Computed values

binary-encounter-Bethe (BEB) theory on G0W0 levels//ωB97X-D3(BJ) predicts that gaseous CrOF3 (name: trifluorooxochromium) (remark: not checked against measurements) has an electron-impact ionization rate coefficient (Maxwellian electrons, kT = 2 eV) of 2.3e-17 m³/s, an electron-impact ionization rate coefficient (Maxwellian electrons, kT = 3 eV) of 3.8e-16 m³/s, an electron-impact ionization rate coefficient (Maxwellian electrons, kT = 5 eV) of 4.3e-15 m³/s and an electron-impact ionization rate coefficient (Maxwellian electrons, kT = 10 eV) of 3.4e-14 m³/s.
binary-encounter-Bethe (BEB) theory on G0W0 levels//ωB97X-D3(BJ) predicts that gaseous Cu(nacnac)(CNMe) (name: (N,N'-dimethyl-2,4-pentanediiminato)(methyl isocyanide)copper) (remark: not checked against measurements) has an electron-impact ionization rate coefficient (Maxwellian electrons, kT = 2 eV) of 2.3e-15 m³/s, an electron-impact ionization rate coefficient (Maxwellian electrons, kT = 3 eV) of 1.2e-14 m³/s, an electron-impact ionization rate coefficient (Maxwellian electrons, kT = 5 eV) of 5.7e-14 m³/s and an electron-impact ionization rate coefficient (Maxwellian electrons, kT = 10 eV) of 2.6e-13 m³/s.
binary-encounter-Bethe (BEB) theory on G0W0 levels//ωB97X-D3(BJ) gives gaseous Mo(PF3)4 (name: tetrakis(trifluorophosphine)molybdenum) (remark: not checked against measurements) an electron-impact ionization rate coefficient (Maxwellian electrons, kT = 2 eV) of 6.6e-16 m³/s, an electron-impact ionization rate coefficient (Maxwellian electrons, kT = 3 eV) of 4.6e-15 m³/s, an electron-impact ionization rate coefficient (Maxwellian electrons, kT = 5 eV) of 2.8e-14 m³/s and an electron-impact ionization rate coefficient (Maxwellian electrons, kT = 10 eV) of 1.6e-13 m³/s.
binary-encounter-Bethe (BEB) theory on G0W0 levels//ωB97X-D3(BJ) predicts that gaseous AsHCl2 (name: dichloroarsine) (remark: not checked against measurements) has an electron-impact ionization rate coefficient (Maxwellian electrons, kT = 2 eV) of 2.5e-16 m³/s, an electron-impact ionization rate coefficient (Maxwellian electrons, kT = 3 eV) of 2.3e-15 m³/s, an electron-impact ionization rate coefficient (Maxwellian electrons, kT = 5 eV) of 1.6e-14 m³/s and an electron-impact ionization rate coefficient (Maxwellian electrons, kT = 10 eV) of 8.3e-14 m³/s.
binary-encounter-Bethe (BEB) theory on G0W0 levels//ωB97X-D3(BJ) gives gaseous TiCp(OMe)2 (name: (cyclopentadienyl)dimethoxotitanium) (remark: not checked against measurements) an electron-impact ionization rate coefficient (Maxwellian electrons, kT = 2 eV) of 9.8e-16 m³/s, an electron-impact ionization rate coefficient (Maxwellian electrons, kT = 3 eV) of 6.5e-15 m³/s, an electron-impact ionization rate coefficient (Maxwellian electrons, kT = 5 eV) of 3.8e-14 m³/s and an electron-impact ionization rate coefficient (Maxwellian electrons, kT = 10 eV) of 1.8e-13 m³/s.
binary-encounter-Bethe (BEB) theory on G0W0 levels//ωB97X-D3(BJ) predicts that gaseous MoO2Cl2 (name: dichlorodioxomolybdenum) (remark: not checked against measurements) has an electron-impact ionization rate coefficient (Maxwellian electrons, kT = 2 eV) of 1.4e-16 m³/s, an electron-impact ionization rate coefficient (Maxwellian electrons, kT = 3 eV) of 1.6e-15 m³/s, an electron-impact ionization rate coefficient (Maxwellian electrons, kT = 5 eV) of 1.3e-14 m³/s and an electron-impact ionization rate coefficient (Maxwellian electrons, kT = 10 eV) of 8.1e-14 m³/s.
binary-encounter-Bethe (BEB) theory on G0W0 levels//ωB97X-D3(BJ) predicts that gaseous BiH (name: bismuth monohydride) (remark: not checked against measurements) has an electron-impact ionization rate coefficient (Maxwellian electrons, kT = 2 eV) of 6.5e-16 m³/s, an electron-impact ionization rate coefficient (Maxwellian electrons, kT = 3 eV) of 3.7e-15 m³/s, an electron-impact ionization rate coefficient (Maxwellian electrons, kT = 5 eV) of 1.7e-14 m³/s and an electron-impact ionization rate coefficient (Maxwellian electrons, kT = 10 eV) of 6.3e-14 m³/s.
binary-encounter-Bethe (BEB) theory on G0W0 levels//ωB97X-D3(BJ) predicts that gaseous RuO2H2 (name: dihydridodioxoruthenium) (remark: not checked against measurements) has an electron-impact ionization rate coefficient (Maxwellian electrons, kT = 2 eV) of 1e-16 m³/s, an electron-impact ionization rate coefficient (Maxwellian electrons, kT = 3 eV) of 1.1e-15 m³/s, an electron-impact ionization rate coefficient (Maxwellian electrons, kT = 5 eV) of 8.7e-15 m³/s and an electron-impact ionization rate coefficient (Maxwellian electrons, kT = 10 eV) of 5.2e-14 m³/s.
binary-encounter-Bethe (BEB) theory on Hartree-Fock orbitals with an ωB97M-V threshold gives gaseous Co(CO)2(NO)(py) (name: dicarbonyl(nitrosyl)(pyridine)cobalt) (remark: not checked against measurements; its ionization threshold is unsure; spin-contaminated) an electron-impact ionization rate coefficient (Maxwellian electrons, kT = 2 eV) of 7.6e-16 m³/s, an electron-impact ionization rate coefficient (Maxwellian electrons, kT = 3 eV) of 4.3e-15 m³/s, an electron-impact ionization rate coefficient (Maxwellian electrons, kT = 5 eV) of 2.4e-14 m³/s and an electron-impact ionization rate coefficient (Maxwellian electrons, kT = 10 eV) of 1.2e-13 m³/s.
binary-encounter-Bethe (BEB) theory on Hartree-Fock orbitals with an ωB97M-V threshold predicts that gaseous VBr2 (name: vanadium dibromide) (remark: not checked against measurements) has an electron-impact ionization rate coefficient (Maxwellian electrons, kT = 2 eV) of 3.6e-16 m³/s, an electron-impact ionization rate coefficient (Maxwellian electrons, kT = 3 eV) of 3.1e-15 m³/s, an electron-impact ionization rate coefficient (Maxwellian electrons, kT = 5 eV) of 1.9e-14 m³/s and an electron-impact ionization rate coefficient (Maxwellian electrons, kT = 10 eV) of 9.2e-14 m³/s.
binary-encounter-Bethe (BEB) theory on G0W0 levels//ωB97X-D3(BJ) gives gaseous SnH(SiH3) (name: hydrido(silyl)tin) (remark: not checked against measurements) an electron-impact ionization rate coefficient (Maxwellian electrons, kT = 2 eV) of 7.9e-16 m³/s, an electron-impact ionization rate coefficient (Maxwellian electrons, kT = 3 eV) of 4.9e-15 m³/s, an electron-impact ionization rate coefficient (Maxwellian electrons, kT = 5 eV) of 2.5e-14 m³/s and an electron-impact ionization rate coefficient (Maxwellian electrons, kT = 10 eV) of 1e-13 m³/s.
binary-encounter-Bethe (BEB) theory on G0W0 levels//ωB97X-D3(BJ) predicts that gaseous NiBr(NH2) (name: amidobromonickel) (remark: not checked against measurements) has an electron-impact ionization rate coefficient (Maxwellian electrons, kT = 2 eV) of 3.4e-16 m³/s, an electron-impact ionization rate coefficient (Maxwellian electrons, kT = 3 eV) of 2.6e-15 m³/s, an electron-impact ionization rate coefficient (Maxwellian electrons, kT = 5 eV) of 1.6e-14 m³/s and an electron-impact ionization rate coefficient (Maxwellian electrons, kT = 10 eV) of 7.4e-14 m³/s.